1. A15 V$_3$Ir (Pm$\bar{3}$n): r2SCAN bulk modulus B$_0$ 257 GPa